At the HISS level, a near-interface O vacancy in interface model 2 of SiO₂ on Si(001) (5.2 Å into the amorphous SiO2 from interface 1, at a site bonded to 2 Si) (remark: one site in one model; shallow levels aren't counted) shows a charge state of lowest formation energy over the whole Si band gap of 0.00 e.

At the HISS level, a Si dangling bond (backed by two Si and one O) with added OH near the interface of HfO2/SiO2 on Si(001) (0.6 Å into the Si from interface 1, the upper (001) face of Si against SiO2) (remark: one site in one model; shallow levels aren't counted; a lower structure may be missing) shows a charge state of lowest formation energy over the whole Si band gap of 0.00 e.

At the HISS level, a Si dangling bond (backed by two N and one O) with added O near the interface of Si4O5N2 on Si(001) (1.9 Å into the amorphous Si4O5N2 from interface 1) (remark: one site in one model; shallow levels aren't counted; a lower structure may be missing; the passivant also bonds to other atoms) shows a charge state of lowest formation energy over the whole Si band gap of -1 e.

According to HISS, V_O defect in the interface region of HfO₂ on Si(001) (5.2 Å into the amorphous HfO2 from interface 2, the lower (001) face of Si against HfO2, at a site bonded to 3 Hf) (remark: one site in one model; shallow levels aren't counted; the defect moves or rebonds away from this site; a nearby site is lower; a lower structure may be missing) has a charge state of lowest formation energy over the whole Si band gap of 2 e.